First-principles data

Compound, Symmetry, Theory, Remark, net spin moment [μB/atom]
tetragonal In1 P1 S4, I-4, LDA, -, 0.00
tetragonal N4 Sc6 Zn1, I4/mmm, r2SCAN, -, 0.00
tetragonal Cr2 O10 Ti1 V2, P4_2nm, r2SCAN+U, -, 0.00
orthorhombic Hf2 Mo1 O6, Pbcn, r2SCAN+U, the magnetic order is undecided, 0.22
cubic Fe8 Mn1 Sb8 Ta7, F-43m, r2SCAN, -, 0.00
rhombohedral B6 Hf1 Mg2, R-3m, r2SCAN, -, 0.00
cubic F6 In2 Li1 Mo1, Fm-3m, r2SCAN+U, the magnetic order is undecided, 0.30
rhombohedral K1 O2 Ti1, R-3m, r2SCAN, the magnetic order is undecided, 0.00
Na2TiCl6, P-3m1, r2SCAN+U+rVV10, -, 0.00
LiSr3Y3Sn5O18, P21/m, HSE06, -, 0.00
rhombohedral Ga2 Hg1 Se2 Si6, R-3m, r2SCAN+rVV10, -, 0.00
MgCd2Sb6, F222, r2SCAN+rVV10, -, 0.00
tetragonal As4 Be1 Ge2 Zn1, I-42m, r2SCAN, -, 0.00
orthorhombic Cl4 K1 Mg1 Rb1, Pnma, r2SCAN, -, 0.00
orthorhombic La1 Lu1 O6 V2, Pmn2_1, r2SCAN+U, -, 0.00
trigonal Al2 O9 Rh4, P-3c1, HSE06, -, 0.00